Simulation summary

1. SiO<sub>2</sub>(101) (α-cristobalite, 4.9 single silanols/nm²), band of the C-C stretch of CH bonded to two C (mixed with the skeletal bend at CH bonded to two C; bend of CH bonded to two C; the 4th highest in wavenumber of 4 such; one mode per cell) at the reacting site after the step O-H* + SiPh(OMe)3 → O-SiPh(OMe)2* + MeOH, 1.6 nm² cell: r2SCAN+rVV10 (remark: the product may have lower forms) mean internuclear distance r of the bonds taking part in the stretch 1.391 Å, bond-parallel Cartesian force constant k<sub>∥</sub> between the two bonded atoms 32.5 eV/Å², band composition (share of the assigned motion) 41 %
2. bare Si(001) slab with the (2×1) reconstruction, band of the Si-Si stretch of SiH2 bonded to two Si (mixed with the motion of the slab's own bonds; the lower in wavenumber of 2 such; one mode per cell) at the reacting site after the step SiH2(g) → SiH2* (at the two atoms of one dimer (bare Si and bare Si)), 2.4 nm² cell: r2SCAN+rVV10 (remark: the product may have lower forms) mean internuclear distance r of the bonds taking part in the stretch 2.322 Å, bond-parallel Cartesian force constant k<sub>∥</sub> between the two bonded atoms 8.8 eV/Å²
3. β-Si<sub>3</sub>N<sub>4</sub>(0001) surface terminated with 6.0 NH<sub>2</sub> and 6.0 NH per nm², band of the C-H stretch of CH3 bonded to O (mixed with the antisymmetric C-H stretch of CH3 bonded to O; one mode per cell) at the reacting site after the step N-H* + Hf(OMe)4 → N-Hf(OMe)3* + MeOH, 1.5 nm² cell: rev-vdW-DF2 (remark: the product may have lower forms) mean internuclear distance r of the bonds taking part in the stretch 1.109 Å